Computed values

Task: estimate the PBEsol result for InPS3Se (space group P1).
Answer: average high-frequency dielectric constant 6.463 and mean long-wavelength refractive index 2.542